DFT results

According to r2SCAN+rVV10, a (112̄0) slab of RbLiRuF₆ (P312) (5.3 Å thin film) (remark: doubtful: the run may have ended in a false, metastable or unconverged electronic or spin state) has a net magnetization of 0.22 μB per atom.

According to DFT-PBEsol, Pb substituting for Bi in Cu2BiO4 (C2/c) (1 in 4) (remark: doubtful: two programs disagree under PBEsol) has a total spin moment per cell of 0.000 Bohr magnetons.

At the MACE-MPA-0 (machine-learned potential) level, the (110) surface of Rb2CdZn2O4 (C2/m) (13.1 Å film) shows a surface energy γ of 0.38 J/m^2.

According to DFT-PBEsol, a thin film exposing the (010) face of CdNiF₄ (t_film ≈ 10 Å, surface ∥ parent {110}_tet, H replacing the outermost F) has a thickness between the outermost atoms of 8.729 Å and a nearest-neighbour distance from a substitution site to the rest of the slab of 1.781 Å.